DFT results

MACE-MPA-0+D3(BJ) (machine-learned potential) gives orthorhombic CaMgGe (space group Pnma) a ΔE<sub>f</sub> of -0.6 eV atom⁻¹.

DFT (LDA) predicts that orthorhombic TaNb<sub>2</sub>Mo<sub>3</sub> (space group Pmma) (remark: doubtful: it includes the strain energy of another functional's geometry) has a ΔE<sub>f</sub> of -0.1 eV atom⁻¹.

N12 predicts that orthorhombic Sc<sub>3</sub>RhGaAl<sub>2</sub>Sn<sub>2</sub> (space group Amm2) (remark: doubtful: it includes the strain energy of another functional's geometry) has a ΔE<sub>f</sub> of -0.7 eV atom⁻¹.

DFT (r2SCAN) predicts that rhombohedral In<sub>3</sub>Ga<sub>4</sub>P<sub>7</sub> (space group R3m) has a ΔE<sub>f</sub> of -0.4 eV atom⁻¹.

SevenNet-l3i5 (machine-learned potential) gives tetragonal NbMo<sub>3</sub>Al<sub>4</sub> (space group I4mm) a ΔE<sub>f</sub> of -0.2 eV atom⁻¹.

DFT (LDA) predicts that a two-dimensional structure of monoclinic AlB<sub>3</sub>N<sub>2</sub>P<sub>2</sub> (space group Cm) (1 layer) (remark: doubtful: it includes the strain energy of another functional's geometry) has a ΔE<sub>f</sub> of -0.4 eV atom⁻¹.

DFT-PBEsol gives monoclinic ordered Hf<sub>3.5</sub>Zr<sub>0.5</sub>C<sub>2</sub>SO (space group Pm) a ΔE<sub>f</sub> of -1.6 eV atom⁻¹.

BLYP gives tetragonal Nb<sub>2</sub>VAu<sub>2</sub> (space group I4/mmm) a ΔE<sub>f</sub> of -0.1 eV atom⁻¹.

SevenNet-0 (machine-learned potential) gives orthorhombic Ti<sub>3</sub>AlN (space group Cmcm) a ΔE<sub>f</sub> of -1.0 eV atom⁻¹.

AM05 gives orthorhombic W<sub>2</sub>MoCo<sub>3</sub> (space group Pmm2) (remark: doubtful: it includes the strain energy of another functional's geometry) a ΔE<sub>f</sub> of 0.1 eV atom⁻¹.

DFT (LDA) gives MnVB6 (space group Cm) (remark: doubtful: it includes the strain energy of another functional's geometry) a ΔE<sub>f</sub> of -0.4 eV atom⁻¹.

hybrid DFT (HSE06) gives KCd2Zn2As3 (space group R-3m) a ΔE<sub>f</sub> of -0.4 eV atom⁻¹.

MACE-MPA-0 (machine-learned potential) gives hexagonal Sc<sub>6</sub>WSb<sub>2</sub> (space group P-62m) a ΔE<sub>f</sub> of -0.4 eV atom⁻¹.

DFT (r2SCAN) predicts that orthorhombic Zr<sub>3</sub>Pt<sub>3</sub>AlGa<sub>2</sub> (space group Amm2) has a ΔE<sub>f</sub> of -1.1 eV atom⁻¹.

OFR2 gives hexagonal Hf<sub>6</sub>PtP<sub>2</sub> (space group P-62m) (remark: doubtful: it includes the strain energy of another functional's geometry) a ΔE<sub>f</sub> of -0.9 eV atom⁻¹.

hybrid DFT (HSE06) predicts that monoclinic Cs<sub>2</sub>BaSn<sub>2</sub>S<sub>4</sub> (space group C2/m) has a ΔE<sub>f</sub> of -1.2 eV atom⁻¹.

r²SCAN+SOC gives tetragonal YRh<sub>2</sub>Sn (space group I4/mmm) (remark: doubtful: it includes the strain energy of another functional's geometry) a ΔE<sub>f</sub> of -0.8 eV atom⁻¹.

MACE-MPA-0 (machine-learned potential) gives G-phase Ti<sub>6</sub>Co<sub>7</sub>Al<sub>16</sub> a ΔE<sub>f</sub> of -0.5 eV atom⁻¹.

hybrid DFT (HSE06) predicts that BaZn2Ga5 (space group Immm) (remark: doubtful: it includes the strain energy of another functional's geometry) has a ΔE<sub>f</sub> of -0.2 eV atom⁻¹.

DFT (r2SCAN) gives tetragonal MnPdAl<sub>2</sub> (space group P4/mmm) (remark: doubtful: it includes the strain energy of another functional's geometry) a ΔE<sub>f</sub> of -0.6 eV atom⁻¹.

PET-OMat-S (machine-learned potential) gives cubic ordered TiMn<sub>4</sub>Al<sub>0.75</sub>Ga<sub>0.25</sub> (space group P-43m) a ΔE<sub>f</sub> of -0.3 eV atom⁻¹.

DFT-PBEsol gives Ba2CaTi3F18 (space group Immm) a ΔE<sub>f</sub> of -3.7 eV atom⁻¹.

DFT (r2SCAN) gives Lu2Si2O7 (space group P21/c) a ΔE<sub>f</sub> of -3.5 eV atom⁻¹.

PET-OMat-S (machine-learned potential) gives orthorhombic Ag<sub>6</sub>ZnSn<sub>2</sub> (space group Immm) a ΔE<sub>f</sub> of 0.0 eV atom⁻¹.

DFT (r2SCAN) gives tetragonal ScRuNiSi<sub>2</sub> (space group I-4m2) a ΔE<sub>f</sub> of -0.8 eV atom⁻¹.

DFT-PBEsol predicts that orthorhombic LaIrIn<sub>2</sub> (space group Cmcm) has a ΔE<sub>f</sub> of -0.6 eV atom⁻¹.

MACE-MPA-0 (machine-learned potential) predicts that hexagonal Hf<sub>3</sub>Pt<sub>2</sub>Ag<sub>3</sub> (space group P-62m) has a ΔE<sub>f</sub> of -0.6 eV atom⁻¹.

rev-vdW-DF2 gives TiAl5 (space group C2/m) (remark: doubtful: it includes the strain energy of another functional's geometry) a ΔE<sub>f</sub> of -0.1 eV atom⁻¹.

MS-B86bl predicts that Zr3S2Se3Te (space group Cm) (remark: doubtful: it includes the strain energy of another functional's geometry) has a ΔE<sub>f</sub> of -1.3 eV atom⁻¹.

N12 gives tetragonal ordered Hf<sub>0.2</sub>Zr<sub>0.4</sub>Ti<sub>0.4</sub>N (space group I4mm) (remark: doubtful: it includes the strain energy of another functional's geometry) a ΔE<sub>f</sub> of -1.6 eV atom⁻¹.

DFT (LDA) predicts that Ta2NbC3 (space group P-3m1) (remark: doubtful: it includes the strain energy of another functional's geometry) has a ΔE<sub>f</sub> of -0.6 eV atom⁻¹.

r²SCAN+D4 predicts that monoclinic InTeS (space group P2<sub>1</sub>/c) (remark: doubtful: it includes the strain energy of another functional's geometry) has a ΔE<sub>f</sub> of -0.5 eV atom⁻¹.